At the LDA level, TiWAl6 [#12] shows a density of states within about 0.2 eV of the Fermi energy of 0.246 states/eV per atom.
At the OFR2 level, Al7P3AsSb3 [Imm2] (remark: doubtful: it includes the strain energy of another functional's geometry) shows a formation energy from the elements of -0.12 eV per atom.
According to rev-vdW-DF2, HfPdFeGa [I-4m2] has a magnetic moment per atom of 0.00 μ_B/atom.
At the HSE06 level, Na4Y2ScInS8 [#12] (ε_biax = +2% in the (100) plane) shows a computed energy gap of 2.16 eV.
At the M11 level, Cu2SiSe3 [#14] (+1.5% biaxial strain parallel to (001), zero out-of-plane strain) shows a computed lowest direct bandgap of 6.663 eV.
According to AM05+U, RbFeO6I [#149] (at 10 gigapascals) has a magnetic moment per atom of 0.44 μ_B/atom.
According to PET-MAD-S 1.6 (machine-learned potential), BaLaS2Br [#129] has a formation energy from the elements of -2.33 eV per atom.
According to rSCAN, ZrVF6 [#139] has a magnetic moment per atom of 0.00 μ_B/atom.
According to r2SCAN, Sr3SiO [#74] (ε_biax = -0.5% in the (100) plane) has a strain energy per atom of 0.534 meV atom⁻¹ and a mean biaxial stress (tension positive) of -0.600 GPa.
According to r2SCAN, HfSnS4 [#115] has a formation energy from the elements of -1.14 eV per atom.
According to DSH, Rb2MgMnF6 [P4/mmm] (+1.5% biaxial strain in the (001) plane) (remark: not the ground state) has a computed energy gap of 9.22 eV.
According to r2SCAN, Ti2Cu3 [I4/mmm] (+1% biaxial strain in the (001) plane) has a density of states within about 0.2 eV of the Fermi energy of 0.549 states/eV per atom, a near-EF spin polarization of -15.76 % and a maximum local spin moment of 0.505 μ_B.
At the PBEsol level, Mn2Li5Ga [#55] (in the Mn2Ag5Ga lattice) shows a density of states within about 0.4 eV of the Fermi energy of 0.641 states/eV per atom and a maximum local spin moment of 3.740 μ_B.
According to MACE-MPA-0 (machine-learned potential), ZnSnSi2O6 [#148] (remark: doubtful: it includes the strain energy of another functional's geometry) has a formation energy from the elements of -2.22 eV per atom.
At the PBEsol level, aluminium fluoride (AlF3) [#221] shows a mass per unit volume of 2.969 g/cm³, a mean nearest-neighbor separation of 1.804 Å, a lattice constant a of 3.608 Å and an average Al-site bond length (6 nearest neighbors) of 1.804 Å. Measurements on AlF3 (R-3c) find a density of 3.07 g/cm³ (288 to 298 K).
According to GLLB-SC, Ruddlesden-Popper Ba2ZrO4 [#139] (applied [001]–[100] shear of +3%) (remark: doubtful) has an effective mass of electrons of 0.63 m_e.
According to PET-OMat-S (machine-learned potential), CrFeB4 [P6/mmm] has a lowest q = 0 optical phonon frequency ν_opt (minus sign if imaginary) of 38.76 cm^-1.
At the SevenNet-l3i5+D3(BJ) (machine-learned potential) level, inverse perovskite Ti3InN shows an atomic volume of 14.4 Å³/atom.
According to PBEsol+SOC, CrSn2O6 [#136] (under uniaxial strain of -2.4% in the [110] direction) has a density of states within about 0.4 eV of the Fermi energy of 0.248 states/eV per atom, a maximum local spin moment of 1.994 μ_B and a largest orbital moment magnitude on any atom of 0.033 μ_B.
At the GW (G₀W₀@PBE) level, zirconium germanate (ZrGeO4) [#65] shows a computed energy gap of 2.84 eV.
According to GFN1-xTB (tight binding), Rh8Au [#139] has an atomic volume of 14.7 Å³/atom.
At the r2SCAN level, Mn3Rh [#115] shows a magnetic moment per atom of 0.00 μ_B/atom.
At the HSE06 level, Sr4Zn2N2AsP [Pm] shows an atomic volume of 22.3 Å³/atom.
According to r2SCAN, Ga4BN4Sb [#160] has a density of states within about 0.2 eV of the Fermi energy of 0.077 states/eV per atom.